DFT results

Compound	Case	Functional	Remark	Result
heavily doped BAs (F-43m) with 1.56% substitution of As by Se ([Se] = 5.7×10²⁰ cm⁻³)	without spin-orbit coupling, periodic arrangement of neutral dopant atoms, undoped bulk r2SCAN cell dimensions	HSE06 on r²SCAN geometries	not checked against measurements	doping-induced valence band edge shift (aligned at the host cores) -0.035 eV; Bloch character retained by the valence band edge 99 %; VBM weight on Se 0.6 %; doping-induced conduction band edge shift (aligned at the host cores) -0.075 eV; spectral weight P_Km(k) of the conduction band edge state 97 %; CBM weight on Se 2.9 %
heavily doped InSb (F-43m) with 3.12% substitution of In by Al ([Al] = 4.5×10²⁰ cm⁻³)	neutral dopants in a periodic supercell, lattice constants fixed at the undoped r2SCAN+rVV10 values, without SOC	r2SCAN	not checked against measurements	doping-induced valence band edge shift (aligned at the host cores) -0.017 eV; Bloch character retained by the valence band edge 99 %; VBM weight on Al 0.2 %; doping-induced conduction band edge shift (aligned at the host cores) 0.007 eV; spectral weight P_Km(k) of the conduction band edge state 100 %; CBM weight on Al 1.0 %
GaN (P63mc) with Sb on 1.39% of the N sites (6.1×10²⁰ cm⁻³)	periodic array of neutral dopants, at the undoped r2SCAN lattice, no spin-orbit coupling	r2SCAN	not checked against measurements	doping-induced valence band edge shift (aligned at the host cores) -0.105 eV; Bloch character retained by the valence band edge 82 %; VBM weight on Sb 1.6 %; doping-induced conduction band edge shift (aligned at the host cores) 0.028 eV; spectral weight P_Km(k) of the conduction band edge state 96 %; CBM weight on Sb 0.5 %
heavily doped AlAs (F-43m) with 3.12% substitution of As by Ge ([Ge] = 6.8×10²⁰ cm⁻³)	without spin-orbit coupling, periodic arrangement of neutral dopant atoms, undoped bulk r2SCAN cell dimensions	TASK on r²SCAN geometries	not checked against measurements	doping-induced valence band edge shift (aligned at the host cores) 0.214 eV; Bloch character retained by the valence band edge 78 %; VBM weight on Ge 17 %; doping-induced conduction band edge shift (aligned at the host cores) 0.041 eV; spectral weight P_Km(k) of the conduction band edge state 100 %; CBM weight on Ge 1.2 %